{"formula": "cubic Sc2O3", "case": "N(O)-V(O), charge +1, atom: Sc with 1 N at 1.99 Å and 4 O at 2.02 to 2.14 Å, 2.0 Å from the defect", "xc": "r²SCAN ΔSCF", "remark": "such values missed their lab check, which had only other elements", "Sc 2p BE shift referenced to the same crystallographic site in the pristine host [eV]": -0.82, "Sc 2p BE shift referenced to the mean over Sc sites in the pristine host [eV]": -0.85, "initial-state term of ΔE_B(Sc 2p) (defective minus perfect crystal, same site) [eV]": -0.58, "final-state contribution to the Sc 2p core-level shift relative to the same site in the perfect crystal [eV]": -0.24}